* (-111) surface of monoclinic HfO2, originally clean, then dosed with 10.7 HBr per nm², recoil ejection of H3O from the surface, 0 K, 1.31 nm² cell, kick of H3O as one unit along the outward surface normal, not covalently bound, O 1.57 Å beneath the topmost atom: r²SCAN (remark: not checked against measurements; it's an ion on the surface but leaves neutral, so this includes moving an electron) frozen-atom removal energy (to take neutral H3O far away with every atom frozen) 5.48 eV
* hydroxylated α-cristobalite SiO2(101) (single silanols, 4.9 OH/nm²), band of the Ru-O stretch of OH bonded to Ru (one mode per cell) at the reacting site after the step O-Ru(C5H5)* + H2O → O-Ru(OH)* + CpH (earlier: RuCp2 binds at O-H and loses Cp as CpH), in-plane cell area of 1.6 nm²: r²SCAN+rVV10 (remark: such values missed their lab check in r2SCAN+rVV10; the product may have lower forms; less sure, as it couples to atoms that were held) harmonic wavenumber 606 cm-1, harmonic wavenumber with D in place of H 583 cm-1